Computed values

DFT (LDA) run on TiPt2SSe5 (P3m1) finished: density of states N(E) averaged over approximately EF ± 0.2 eV = 0.217 states/eV per atom
DFT (LDA) run on ordered Si0.5Ge0.5 (No. 146), at 5 GPa finished: density of states N(E) averaged over approximately EF ± 0.2 eV = 0.161 states/eV per atom
LDA (VWN) run on B2NP (No. 31), strained +3.6% in shear between [100] and [010] (remark: doubtful: the gap is so narrow that the bands may be crossed or inverted) finished: computed E_gap = 0.10 eV
r2SCAN+rVV10 run on WReTe4 (R3m) finished: enthalpy of formation = 0.06 eV per atom
TASK run on MgZn5Te6 (No. 156) finished: computed smallest valence-to-conduction band gap at the same k-point = 2.624 eV
DFT (LDA) run on BiSbTe3 (No. 10) finished: ΔH_mix relative to Sb2Te3 (R-3m) and Bi2Te3 (R-3m) = 2.350 meV per atom, isotropic shear modulus μ (Hill approximation) = 24.67 GPa, VRH-averaged elastic modulus E = 61.48 GPa, max. Γ phonon freq. (computed cell) = 156.3 cm⁻¹, Hill-averaged Poisson ratio = 0.246
DFT-PBEsol run on ordered ScAuSn0.25Ge0.75 (No. 215) finished: isotropic shear modulus μ (Hill approximation) = 46.14 GPa, VRH-averaged elastic modulus E = 120.9 GPa, max. Γ phonon freq. (computed cell) = 255.4 cm⁻¹, ΔH_mix relative to ScAuSn (F-43m) and ScAuGe (F-43m) = 10.60 meV per atom, Hill-averaged Poisson ratio = 0.310, longitudinal wave velocity of the polycrystalline aggregate = 4.355 km/s
PET-OMat-S (machine-learned potential) run on ZrTi2CdIn2 (No. 139) finished: enthalpy of formation = -0.15 eV per atom